First-principles data

formula	space group	system	method	remark	result
gaseous (CH2SiH2)3	-	name: 1,3,5-trisilacyclohexane	binary-encounter-Bethe (BEB) theory on Hartree-Fock orbitals with an ωB97M-V threshold	not checked against measurements	total electron-impact ionization cross section at 12 eV 0.499 Å²; total electron-impact ionization cross section at 15 eV 2.71 Å²; total electron-impact ionization cross section at 20 eV 7.38 Å²; total electron-impact ionization cross section at 30 eV 13.9 Å²; total electron-impact ionization cross section at 50 eV 18.6 Å²; total electron-impact ionization cross section at 70 eV 19.1 Å²
otherwise chlorine-covered germanium (001)-(2×1) surface	-	reaction BH3(g) → BH2* + H* (dissociative adsorption) at the two atoms of one dimer (bare Ge and bare Ge), periodic surface cell, 2.56 nm²	r2SCAN+rVV10	-	B-Ge distance at the transition state (a bond that the reaction forms) 2.05 Å; H-Ge distance at the transition state (a bond that the reaction forms) 1.58 Å; B-H distance at the transition state (a bond that the reaction breaks) 1.82 Å; lower bound on the transition state's imaginary frequency 360 cm-1
wurtzite AlN doped with Sc (50% of all cation sites), with the dopants filling adjacent c-planes in sequence	-	no external stress, supercell composition Al24Sc24N48	r2SCAN meta-GGA	-	longitudinal sound speed along c at open circuit 8.70 km/s
clean Si(001)-2×1	-	reaction SbH3(g) → SbH2* + H* (dissociative adsorption) at facing atoms of two dimer rows (bare Si and bare Si), 2.36 nm² cell	r2SCAN+rVV10	its k-points omit Γ, so the gap may be too wide	calculated gap of the thin slab with its surface states (before the step) 0.58 eV
V2GaC	P63/mmc	-	RPBE + Boltzmann transport	the same calculation in r2SCAN missed its lab check	phonon-limited resistivity at 673 K (along a) 45.6 μΩ cm; phonon-limited resistivity at 673 K (along c) 95.2 μΩ cm; phonon-limited resistivity at 673 K (averaged over directions) 55.2 μΩ cm
interstitial H in amorphous Ga2O3	-	mean over samples	HISS	a learned potential made the glass; not checked against measurements	transition level below conduction band (+1/-1, between each charge's most stable site, counting only the hydride at -1) 0.21 eV; transition level below conduction band (+1/-1, between each charge's most stable site) 0.32 eV
amorphous InGaZnO4	-	Zn atom (bonded to 4 O; 2.67 Å from the defect) at an O vacancy (charge +2; the missing O was bonded to 2 In and 1 Zn; nearest metals Zn at 2.0 Å, In at 2.1 Å, In at 2.3 Å, Zn at 2.7 Å and Zn at 3.1 Å)	LAK on r2SCAN geometries	such values missed their lab check; a learned potential made the glass	quadrupole coupling C_Q of ⁶⁷Zn 21.7 MHz
amorphous InGaZnO_x (In/Ga/Zn molar ratio 1/4/1)	-	Zn atom (bonded to 5 O; 3.13 Å from the defect) at an O vacancy (charge 0; the missing O was bonded to 3 Ga; nearest metals Ga at 1.5 Å, Ga at 1.7 Å, Ga at 2.3 Å, Ga at 3.1 Å and Zn at 3.1 Å)	LAK on r2SCAN geometries	such values missed their lab check; a learned potential made the glass	quadrupole coupling C_Q of ⁶⁷Zn 13.6 MHz
gas-phase dissociation IrMeCl2 → IrMeCl + Cl	-	-	B2GP-PLYP-D3(BJ)//ωB97X-D3(BJ)	not checked against measurements; a ground state's spin is unsure	bond dissociation energy at 0 K 3.61 eV
zinc-blende Si0.5Ge0.5	-	B–vacancy defect pair (B_Si–V_Ge), ordered alloy, total magnetic moment 0 μB for q = -1 and 1 μB for q = -2	r2SCAN meta-GGA	the same atoms are lower as another defect; the spin is unsure; the pair isn't bound at some charges; one charge would lose its carrier to a band; this method missed its lab check	transition level above valence band (-1/-2) 0.77 eV; transition level below conduction band (-1/-2) 0.00 eV
Co at the Σ9 (114)[1-10] symmetric tilt grain boundary in bcc W	-	substituting on the most compressed W site, one solute atom per 0.85 nm²	r2SCAN meta-GGA	this method missed its lab check	segregation energy from a substitutional site in bulk W (negative if bound) -1.30 eV
surface reaction Rh(CH3)F5_ads → RhF5_ads + CH3_ads over Rh(111)	-	-	RPBE//rev-vdW-DF2	this method puts whole depositions too far uphill	reaction energy (each species adsorbed separately) 0.16 eV
a-Si3N4 with 4.3 NH2/nm² and 4.3 NH/nm²	-	reaction RuO4 → RuO4* (in which the surface's Si-N bond parts) at a full inhibitor layer of acetylacetone (enol) (bound by Hacac + NH2* → C5H7O2* + NH3; 3.4 per nm²), less one molecule per cell,, simulation cell cross-section 1.16 nm²	HSE06-D3(BJ)//r2SCAN+rVV10	not checked against measurements; from a constrained structure, not a true saddle; its edge-sharing tetrahedra may be unusually reactive; one patch of a glass that a learned potential made; other bonds change too; the slab has a lower form	transition-state energy (relative to the separated reactants) 2.65 eV; activation barrier (from the adsorbed state) 3.14 eV; shift of the transition-state energy by the inhibitor (inhibited less uninhibited surface, each at its best site) 2.10 eV
CuSe2 (copper diselenide)	Pa-3	at the r2SCAN equilibrium geometry	DFT (PBEsol)	-	mean Fermi velocity 4.42 ×10⁵ m/s
O-covered Ir(111) (0.25 ML, fcc sites, 2×2)	-	C atom (in C10H10Co2O4; bonded to O and 2 Co, and to Ir of the surface) of reacted dicobalt hexacarbonyl tert-butylacetylene (split into C10H10Co2O4 (on Ir), CO (on Ir and O) and CO2 (with O from the slab, with no bond to the surface)), adsorbate coverage of 0.98 per nm²	r2SCAN on r2SCAN+rVV10 geometries	other products may be lower	Bader charge of C (ground state) 0.74 e; Bader charge of C (with the core hole, counting its charge) 0.04 e; adsorbate's gain of Bader electrons with the core hole (which overstates the charge transfer) 1.03
amorphous oxide of In and Ga in the atomic ratio 3:1	-	O atom (bonded to 2 In and 1 Ga at 1.88 to 2.24 Å), sample 3, generated by quenching, no defect introduced	r2SCAN meta-GGA	such values missed their lab check; a learned potential made the glass	quadrupole coupling C_Q of ¹⁷O 3.30 MHz; field-gradient asymmetry η 0.67
(P, N) co-doped rutile TiO2 with 2 P replacing Ti and 2 N replacing O in 8 formula units	-	lowest-energy ordering found, stress-free lattice, symmetry C2, ideal rutile axes chosen so that a ≤ b, single domain, mechanically clamped response at 0 K	DFT (PBEsol)	the same calculation in r2SCAN+rVV10 missed its lab check; the rutile cell is partly reconstructed; undoped rutile TiO2 comes out much too soft	lowest principal static permittivity 11.6; middle principal static permittivity 23.2; highest principal static permittivity 48.0
gas-phase fragmentation of the SiH3(NCO)⁻ anion to H⁻ and neutral SiH2(NCO)	-	-	ωB97M-V//ωB97X-D3(BJ)	not checked against measurements; the ion is at best metastable	dissociation energy at 0 K 2.78 eV
aqueous cleavage of the Hf-O bond of Hf(OH)3-OZr(OH)3 (a cluster model of doped or mixed HfO2) by HF	-	plus 3 explicit H2O, etchant conc. 1 M, route beginning with attachment of the incoming group to the metal	ωB97M-V/SMD//B3LYP-D4	this method missed its lab check; the metal has fewer neighbors than in many solids, so may react far more easily than its film; the metal may hold too few waters; ωB97M-V's barriers on metals are below measured ones; forms with a further bridge, which can be much lower, were left out	Gibbs energy barrier at 25 °C (largest rise from the reactants or any minimum reached first) 78.5 kJ/mol; log10 of the Eyring rate per bond in s⁻¹ (25 °C, 1 mol/L of etchant) -1.0
formation of Ni(CH2CHCH2)* and CH3CHCH2* from Ni(CH2CHCH2)2* and H* on Ni-terminated δ-Ni2Si(100), axes chosen so that b < a < c	-	-	r2SCAN+rVV10//rev-vdW-DF2	the same calculation in rev-vdW-DF2 missed its lab check; the barrier may be far too high, as the path may not begin at the reactant's lowest pose	activation barrier from the separately adsorbed reactants 0.74 eV
6-atom nickel nucleus on the clean ZrN(100) surface	-	lowest-energy structure lying parallel to the surface	r2SCAN+rVV10	the flat form isn't level	shortest Ni-Ni distance within the cluster 2.30 Å; shortest distance to a surface N atom 1.86 Å; net Bader charge on the cluster -1.57 e; net Hirshfeld spin moment on the cluster 2.8 μB; adhesion energy against the free cluster frozen in this shape (positive if bound) 11.49 eV
aqueous conversion of [Sc(H2PO4)(H2O)5]²⁺ (octahedral, singlet, ligand bound by 1 phosphoryl O, protonated at phosphoryl O ×2) to [Sc(H2PO4)(H2O)6]²⁺ (capped trigonal prismatic, singlet, ligand bound by 1 phosphoryl O, protonated at phosphoryl O ×2)	-	balanced by liquid water; ligand, in any protonation state: phosphate	PBE0-D3(BJ)/SMD//B3LYP-D4 with no outer waters	not checked against measurements	standard Gibbs energy change at 25 °C 14.4 kJ/mol
RhAl (rhodium aluminide)	Pm-3m	O bound to the Al vacancy	PBEsol on rescaled r2SCAN geometries	not checked against measurements	log10 of the vacancies per host atom needed to trap half of the O (100 °C) -8.9; log10 of the vacancies per host atom needed to trap half of the O (400 °C) -5.5; log10 of the vacancies per host atom needed to trap half of the O (800 °C) -3.9
gas-phase dissociative ionization e⁻ + Ph → C6H4⁺ (SMILES c1ccccc#1) + H + 2 e⁻	-	parent molecule: phenyl radical	B2GP-PLYP-D3(BJ)//ωB97X-D3(BJ)	not checked against measurements	thermochemical threshold energy at 0 K 13.00 eV
2H-MoSe2	P63/mmc	C on Mo's site	r2SCAN+rVV10	this charge state isn't settled	distance from the C atom to its nearest neighbour, Se (charge 0) 1.94 Å; displacement of the C atom from the lattice site (charge 0) 1.27 Å
Ru(EtCp)2 adsorbed on bare AlN(10-10)	-	not dissociated, surface concentration 0.59E14 cm-2	RPBE-D3//r2SCAN+rVV10	not checked against measurements; partly dissociated, with a bond stretched by over 18%	adsorption energy (negative if bound) -1.54 eV
C6H6 on Co(0001)	-	-	rev-vdW-DF2	-	zero-point energy change on adsorption -0.08 eV; net Bader charge on the adsorbate -0.47 e; work function change on adsorption (one adsorbate per 0.85 nm²) -1.16 eV; highest harmonic wavenumber of the adsorbate 3056 cm-1
gaseous Ni(OH)(acac)⁺	-	doublet, cation of: (acetylacetonato)(hydroxo)nickel	PBE0-D3(BJ)//ωB97X-D3(BJ)	a ground state's spin is unsure	electronic energy of the quartet relative to the doublet 0.04 eV
rutile TiO2	P42/mnm	Ag on Ti's site, net spin 1 μB at charge 0 and 0 μB at charge -1, in a metastable form at charge 0	r2SCAN meta-GGA	the spin is unsure; depends on the cell's size; such energies were too low in their lab check	vertical emission energy if radiative (electron capture at charge 0) 1.18 eV
Al-doped, O-deficient tetragonal Hf0.5Zr0.5O2 (P42/nmc) with Al on 6.25% of cation sites and compensating vacancies on 1.56% of O sites	-	in-plane cell vectors of the polar phase's (111) plane scaled by +3% biaxial strain, own orientation of lowest energy, one special quasi-random Hf15Zr15Al2O63 cell	DFT-LDA	not checked against measurements; the tetragonal cell is distorted, and is tetragonal only on average	shortest edge of the pseudocubic cell 5.047 Å; middle edge of the pseudocubic cell 5.054 Å; longest edge of the pseudocubic cell 5.167 Å
hexagonal La2O3	P-3m1	vacancy of La, net spin 1 μB at charge 0 and 0 μB at charge -1, in a metastable form at charge -1	HSE06 hybrid DFT	the same atoms are lower as another defect	transition level above valence band (0/-1) 1.14 eV; transition level below conduction band (0/-1) 4.10 eV
ScAl	Pm-3m	Cl in an interstitial position	r2SCAN + defect scattering theory	not checked against measurements	residual resistivity in the dilute limit 20.9 μΩ cm per at.%